Simulation summary

tantalum impurity at the Σ5 (210)[001] symmetric tilt boundary in fcc copper, solute in place of Cu, solute density per area 1.17 nm⁻² by r2SCAN => shortest Ta-Cu distance 2.65 Å, Bader charge of the Ta solute 1.24 e, expansion normal to the boundary, relative to the clean one 0.09 Å
BPSG with an atomic ratio B:P:Si = 3:2:14 (modeled as Si28B6P4O75), reaction P-O + H2 → P-H + H-O of one molecule with one P-O bond, in the pre-reaction complex at a representative 1.57 Å P–O bond, attacked P coordinated by 4 O, leaving O by 1 P and 1 Si at 128° to the bond by r2SCAN+rVV10 (remark: the glass is a bond-switching model) => Bader charge of the attacked P 3.76 e, Bader charge of the leaving O -1.60 e, Bader charge of the molecule's attacking H -0.02 e, Bader charge of the transferred H 0.03 e
3C-SiC (space group F-43m), Pb on Si's site, neutral, 1e20 defects/cm³, 300 K, relaxation-time approximation by r2SCAN + T-matrix and Boltzmann transport (remark: this method missed its lab check) => phonon frequency (below which 50% of the heat is carried) 6.9 THz, phonon mean free path (below which 50% of the heat is carried) 78 nm
anatase TiO2 with 1 Y for Ti and 1 F for O in 8 formula units, lowest arrangement found, stress-free, space group Cm, the ideal anatase cell's axes a ≤ b by r2SCAN+rVV10 (remark: not checked against measurements; functionals give different space groups; the cell is polar, so this may be a frozen ferroelectric's response; includes local shifts around the defects) => ionic polarization from formal charges 5.1 μC/cm²
CHCHCHC(CH)CHC adsorbed on the Ru(0001) surface precovered with 2.0 × 10^14 CN/cm², slab cell with a surface area of 1.02 nm² by optB88-vdW//rev-vdW-DF2 (remark: the same calculation in rev-vdW-DF2 missed its lab check on clean surfaces) => formation energy (against CH4(g) and H2(g)) 6.32 eV, change in adsorption energy from the clean surface (positive if weaker) 0.11 eV
gas-phase reaction Ti(CH3)2Cp2 → TiCp2 + C2H6 by PBE0-D3(BJ) (remark: not checked against measurements) => reaction enthalpy at 298 K -1.1 kJ/mol, reaction entropy at 298 K and 1 bar 176 J/(mol K)
baddeleyite-type hafnium oxide, Tc-on-Hf substitution, total spin moment of 3 μB in the 0 charge state and 2 μB in the -1 charge state by HSE06 (remark: from an extrapolated curve; such barriers missed their lab check, and real ones can be far lower) => classical capture barrier from the configuration-coordinate curves (electron capture at charge 0) 0.30 eV
adsorbed CH3CH(CH3)O on Mo(110) by rev-vdW-DF2 => net Bader charge on the adsorbate -0.64 e, work function change on adsorption (one adsorbate per 1.12 nm²) -0.69 eV, highest harmonic wavenumber of the adsorbate 3015 cm-1
wurtzite AlN doped with Mg on 6.25% of cation sites and charge-compensated by vacancies on 2.08% of the N sites, cell and ions relaxed to zero stress, single Al45Mg3N47 SQS cell by r2SCAN => longitudinal sound speed along c at open circuit 10.77 km/s
amorphous In-Ga oxide (In:Ga = 1:1), O atom (bonded to 2 In and 1 Ga; 2.56 Å from the defect) at interstitial H (charge -1; as a hydroxyl; nearest metals Ga at 2.5 Å, In at 2.6 Å, In at 2.8 Å, In at 2.9 Å and In at 3.0 Å) by r2SCAN (remark: such values missed their lab check; a learned potential made the glass; metals trap two of the electrons, and in HSE06 such forms are almost never as stable as charge +1; includes a lasting rearrangement of the glass) => quadrupole coupling C_Q of ¹⁷O 6.05 MHz, field-gradient asymmetry η 0.36
Ti5Si3 (space group P63/mcm), N on Si's site by RPBE (remark: not checked against measurements) => formation energy relative to that of N's most stable site (extreme Ti-rich limit, where a native defect costs no energy) 1.99 eV, formation energy relative to that of N's most stable site (extreme Si-rich limit, where a native defect costs no energy) 4.37 eV, formation energy relative to that of N's most stable site (chemical potentials midway between their two extremes) 3.18 eV
HCOOH adsorbed on the amorphous Al2O3 surface carrying 7.2 OH per square nanometre, coverage 0.90 × 10¹⁴ cm⁻², molecular state by RPBE-D3//r2SCAN+rVV10 (remark: not checked against measurements; one small patch, and a learned potential made the glass; the surface is metastable, as it has a lower form; at best metastable, as a reacted form is lower in r2SCAN+rVV10) => adsorption energy (negative if bound) -1.00 eV
H2* + F* -> HF* + H* step on the Rh(111) slab by RPBE//rev-vdW-DF2 => activation barrier from the separately adsorbed reactants 0.12 eV
generalized stacking fault at half of the 1/6[11-2] displacement on (111) in a random fcc Al0.917Ga0.083 alloy, unsegregated by r2SCAN (remark: rough) => expansion normal to the fault 0.11 Å
t-phase Hf0.5Zr0.5O2 (P42/nmc) with 6.25% Al (cation-site basis) and 1.56% compensating O vacancies (O-site basis), Hf15Zr15Al2O63 SQS supercell, one configuration, matched to the polar phase's (001) plane at -2% biaxial strain, own lowest-energy orientation by LDA (remark: not checked against measurements) => shortest edge of the pseudocubic cell 4.878 Å, middle edge of the pseudocubic cell 5.044 Å, longest edge of the pseudocubic cell 5.075 Å
layered hexagonal GaN doped with 33.3 cat% La, held flat, Ga32La16N48 SQS supercell, one configuration, coherent with wurtzite (0001) at +3% biaxial strain by r2SCAN (remark: not checked against measurements) => lattice constant a 3.548 Å, lattice constant c 5.540 Å
Ti-doped polar orthorhombic ZrO2 (Pca2₁) with Ti on 12.5% of cation sites, coherently strained (001) film, +2% biaxial, disorder represented by one Zr28Ti4O64 quasirandom cell, single ferroelectric domain, 1-axis long, 3-axis parallel to the fluorite-referenced polarization by r2SCAN+rVV10 (remark: not checked against measurements; the polar phase is strongly distorted) => elastic constant C44 73 GPa, elastic constant C55 22 GPa, elastic constant C66 77 GPa
hafnium disilicide (space group Cmcm, No. 63), C(Si), Wyckoff 4c site of Si, shortest interatomic distance 2.39 Å (to Si) by RPBE + defect scattering theory (remark: not checked against measurements) => residual resistivity in the dilute limit (averaged over directions) 8.45 μΩ cm per at.%
gas-phase reaction Hf(N(CH3)2)3Cp + SiH(NH2)3 → HfH(N(CH3)2)2Cp + Si(NH2)3(N(CH3)2), second reactant: a molecular model of a hydride on nitride; surface modeled: silicon nitride by ωB97X-D3(BJ) => reaction entropy at 298 K and 1 bar -7.8 J/(mol K), zero-point contribution to the reaction enthalpy 0.8 kJ/mol
amorphous In-Ga-Zn oxide (In:Ga:Zn = 2:1:2), O atom (bonded to 1 In, 1 Ga and 1 Zn; 2.81 Å from the defect) at an O vacancy (charge +2; the missing O was bonded to 2 In, 1 Ga and 1 Zn; nearest metals Zn at 2.0 Å, Ga at 2.4 Å, In at 2.4 Å, In at 2.4 Å and Zn at 3.2 Å) by r2SCAN (remark: such values missed their lab check; a learned potential made the glass; includes a lasting rearrangement of the glass) => quadrupole coupling C_Q of ¹⁷O 3.63 MHz, field-gradient asymmetry η 0.24
Ca-Hf co-doped wurtzite GaN with 12.5% Ca and 12.5% Hf on the cation sites, cell and ions relaxed to zero stress, single Ga36Ca6Hf6N48 SQS cell by HSE06 (remark: not checked against measurements) => lattice constant a 3.319 Å, lattice constant c 5.258 Å
6-atom aluminum cluster supported on bare β-Si3N4(0001), before reaction with the surface by HSE06+D3(BJ)//r2SCAN+rVV10 (remark: the same calculation in r2SCAN+rVV10 missed its lab check; the surface is metastable, as it has a lower form; the flat form isn't level) => energy of the heaped or upright form less the flat-lying form 0.71 eV
a free-standing (101) film of 6 cation layers cut from tetragonal (P42/nmc) ZrO2, indexed on a 3.6 × 3.6 × 5.2 Å cell, bare, doped with 1 Si for Zr per 45 Å² cell, dopants in the outermost cation layer by r2SCAN+rVV10 (remark: this method missed its lab check) => segregation energy from the film's middle (negative if favorable) -0.120 eV per Si
YPd (space group Cmcm, No. 63), single-crystalline, specularity parameter p = 0, average over crystal orientations by r2SCAN + SOC + a Boltzmann size-effect model (remark: not checked against measurements; its bulk resistivity comes from a calculation that missed its lab check) => square-wire resistivity at 295 K (5 nm wide) 49.2 μΩ cm, square-wire resistivity at 295 K (10 nm wide) 33.1 μΩ cm, square-wire resistivity at 295 K (20 nm wide) 25.1 μΩ cm, square-wire resistivity at 295 K (50 nm wide) 20.6 μΩ cm
pair of neutral Te and Ba atoms in vacuum, lowest electronic state found, relative to the separated-atom limit by scalar-relativistic r2SCAN (remark: not checked against measurements) => interaction energy (2.4 Å apart) -1.840 eV, interaction energy (2.6 Å apart) -3.339 eV
alpha-quartz silica (space group P3_221, No. 154), F(O)–F(i) center, net charge 0 e by r2SCAN (remark: such values missed their lab check) => initial-state O 1s binding-energy shift from the perfect crystal (one atom 3.7 Å from the defect's centre, the higher in value of 2 sorts there) -0.14 eV, initial-state O 1s binding-energy shift from the perfect crystal (one atom 4.2 Å from the defect's centre, the lower in value of 2 sorts there) -0.22 eV, initial-state O 1s binding-energy shift from the perfect crystal (one atom 4.2 Å from the defect's centre, the higher in value of 2 sorts there) 0.18 eV, initial-state O 1s binding-energy shift from the perfect crystal (one atom 4.4 Å from the defect's centre) 0.09 eV, initial-state O 1s binding-energy shift from the perfect crystal (one atom 4.5 Å from the defect's centre) -0.15 eV
reaction Ni(tmeda)(C2H5)Cl* → Ni(tmeda)(C2H4)Cl* + H* on Al/Ni-terminated NiAl(110), tmeda: tetramethylethylenediamine by harmonic transition-state theory on RPBE//rev-vdW-DF2 (remark: a bond is so stretched that an adsorbate may be little more than its pieces) => log10 of the backward rate constant in s⁻¹ (300 °C, per site at unit coverages) -1.0
aqueous cleavage of the Si-O bond of Si(CH3)3-OSiH3 (a cluster model of a low-k organosilicate) by water (helped by F⁻), with 3 extra water molecules treated explicitly, 1 mol L⁻¹ etchant, direct pathway involving no adduct by r2SCAN-D4/SMD//B3LYP-D4 (remark: this method missed its lab check; the change with temperature is unreliable) => log10 of the Eyring rate per bond in s⁻¹ (80 °C, 1 mol/L of etchant) -5.3
amorphous In-Ga oxide (In:Ga = 3:1), O atom (bonded to 4 In at 2.09 to 2.48 Å), defect-free, quenched sample 4 by r2SCAN with semicore states (remark: such values missed their lab check; a learned potential made the glass) => quadrupole coupling C_Q of ¹⁷O 3.43 MHz
low-density non-crystalline InGaZnO4 (mass density 5.53 g/cm³), O atom (of a hydroxyl; neighbours Zn at 1.99 Å (which has 4 O), Ga at 2.07 Å (5 O), In at 2.22 Å (3 O); H at 0.970 Å; 0.97 Å from the defect) at interstitial H (charge -1; as a hydroxyl; nearest metals Zn at 2.5 Å, Ga at 2.6 Å, In at 2.7 Å, Zn at 2.8 Å and Ga at 3.0 Å) by LAK on r2SCAN geometries (remark: such values missed their lab check; a learned potential made the glass; the structure isn't a minimum in HSE06; metals trap two of the electrons, and in HSE06 such forms are almost never as stable as charge +1; includes a lasting rearrangement of the glass) => quadrupole coupling C_Q of ¹⁷O -6.75 MHz, field-gradient asymmetry η 0.24
Ru2Al3 (space group I4/mmm), Os2Al3-type structure, in tension along [100], other stresses relaxed by r2SCAN => stiffness of the softest long-wavelength acoustic wave (at 12.5% tensile strain) 30.7 GPa
monoclinic zirconia (space group P2_1/c, No. 14), H(i)–O(i) center, charge state 0, total spin 1/2, approximate point group C1 by DD-PBE0 on HSE06 geometries (remark: this charge is never the stable one) => net spin on all the H atoms 0.00 electrons, net spin on all the O atoms 1.02 electrons, net spin on all the Zr atoms -0.02 electrons